Gd2SnSe5 (Pbam) by r2SCAN meta-GGA => cell volume per atom 24.5 Å³ per atom
InAl4Sb5 (Imm2) by HSE06 hybrid DFT => computed Eg^dir 1.68 eV
LuYO3 (P3m1, #156) by r2SCAN meta-GGA => density 7.90 g/cm3, energy above the lowest-energy combination of other phases 70 meV per atom, cohesive energy of the solid 7.19 eV/atom
CaPr2Te4 (P2/m, #10) by r²SCAN+rVV10 => formation energy -1.74 eV/atom